[r2SCAN meta-GGA] Si dangling bond (backed by two O and one Si) with added CH3 near the interface of SiO2 on Si(001) (model 2), a-SiO2 side of interface 1, d = 0.9 Å (remark: one site in one model; its depth differs with its charge; this method missed its lab check): C-H bond length (charge state 0) = 1.094 Å, harmonic C-H stretch wavenumber (charge state 0) = 3060 cm-1, anharmonic C-H stretch wavenumber (charge state 0) = 2946 cm-1, harmonic C-D stretch wavenumber (charge state 0) = 2247 cm-1, anharmonic C-D stretch wavenumber (charge state 0) = 2185 cm-1
[r2SCAN meta-GGA] C on Si's site with added H near the interface of nitrided SiO2 on 4H-SiC(11-20), 4H-SiC side, 6.8 Å from interface no. 1 (remark: one site in one model; the passivant doesn't stay bonded at the defect; this method missed its lab check): C-H bond length (charge state 0) = 1.100 Å, harmonic C-H stretch wavenumber (charge state 0) = 2774 cm-1, anharmonic C-H stretch wavenumber (charge state 0) = 2472 cm-1, harmonic C-D stretch wavenumber (charge state 0) = 2037 cm-1, anharmonic C-D stretch wavenumber (charge state 0) = 1878 cm-1